| Formula | Space group | Case | Theory | MLFF-predicted migration energy Em of Li_i along the easiest route [eV] |
|---|---|---|---|---|
| triclinic FeVMoO7 | P-1 | ion: Li, by: interstitial, directions: 1 | a learned potential (on structures that it relaxed and DFT didn't) | 0.88 |